DFT results

Ag14Co17Mn4O42 (space group P3) | r2SCAN+U+rVV10 (remark: the magnetic order is undecided) | maximum on-site magnetic moment: 2.64 μ_B | saturation magnetic polarisation J_s: 0.18 T | ferromagnetic stabilization energy relative to the lowest competing magnetic order: -5 meV per magnetic atom
Ti3Co2BeO (space group Fd-3m) | DFT (r2SCAN) (remark: the magnetic order is undecided) | maximum on-site magnetic moment: 0.74 μ_B | saturation magnetic polarisation J_s: 0.00 T | modulus of the electron spin polarization P(E_F): 0.00 % | ferromagnetic stabilization energy relative to the lowest competing magnetic order: -3.1 meV per magnetic atom
alpha-iron disilicide | DFT (r2SCAN) (remark: the magnetic order is undecided) | maximum on-site magnetic moment: 0.18 μ_B | saturation magnetic polarisation J_s: 0.05 T | modulus of the electron spin polarization P(E_F): 73 % | ferromagnetic stabilization energy relative to the lowest competing magnetic order: 0.0 meV per magnetic atom
CoOs2Au2Al4 (space group I4/mmm) | DFT (r2SCAN) | maximum on-site magnetic moment: 0.87 μ_B | saturation magnetic polarisation J_s: 0.00 T | modulus of the electron spin polarization P(E_F): 0.00 % | ferromagnetic stabilization energy relative to the lowest competing magnetic order: -11 meV per magnetic atom